Computed values

According to DFT (PBEsol), monoclinic cesium thallium gallium oxide (Cs3Tl2GaO6) (space group C2/m, monoclinic) has an effective mass of electrons of 0.28 m_0.
At the DFT-LDA level, C6Cl2N2S4 (space group P21/c) (-1.2% biaxial strain in the (001) plane) shows an effective mass of electrons of 1.66 m_0.
At the HSE06 hybrid DFT level, monoclinic magnesium cadmium tin sulfide (Mg4CdSnS6) (space group P2/m, monoclinic) shows an effective mass of electrons of 0.31 m_0.
According to rVV10, monoclinic C6H7NS3 (space group P2_1/m, monoclinic) has an effective mass of electrons of 1.75 m_0.
According to rev-vdW-DF2, trigonal Pb3Cl2Br4 (space group P-3m1, trigonal) (remark: doubtful: it relaxed to a cell whose proportions differ from the given one's by over 8%) has an effective mass of electrons of 0.51 m_0.
At the DFT (PBEsol) level, Ga2Al4P5As (space group Cm) (remark: doubtful) shows an effective mass of electrons of 0.33 m_0.
According to HSE06 hybrid DFT, rhombohedral AlYCO (space group R-3m, rhombohedral) has an effective mass of electrons of 0.40 m_0.
According to HSE06 hybrid DFT, Rb2LiPF6 (space group Fm-3m) (remark: doubtful) has an effective mass of electrons of 1.41 m_0.
According to revTPSS, hexagonal BaHSeBr (space group P6_3mc, hexagonal) has an effective mass of electrons of 0.78 m_0.
According to r2SCAN meta-GGA, monoclinic ordered Sn1.5SiGe0.5N4 (space group Cm, monoclinic) has an effective mass of electrons of 0.25 m_0.
At the r2SCAN+D3(BJ) level, tetragonal lithium mercury aluminum selenide (LiHg2AlSe4) (space group I-4, tetragonal) shows an effective mass of electrons of 0.17 m_0.
At the WC level, monoclinic HgAgPS2O2 (space group C2, monoclinic) shows an effective mass of electrons of 0.32 m_0.
At the M06-SX level, trigonal Ac2SeTeCl2 (space group P-3m1, trigonal) shows an effective mass of electrons of 0.30 m_0.
According to r2SCAN+rVV10, monoclinic Pt2HfSe3Te3 (space group Cm, monoclinic) (remark: doubtful: the gap is so narrow that the bands may be inverted) has an effective mass of electrons of 0.35 m_0.
At the DFT-LDA level, monoclinic C6Cl3F3 (space group C2/c, monoclinic) shows an effective mass of electrons of 0.76 m_0.
At the r2SCAN meta-GGA level, monoclinic rubidium sodium zinc selenide (RbNaZnSe2) (space group C2/c, monoclinic) shows an effective mass of electrons of 0.24 m_0.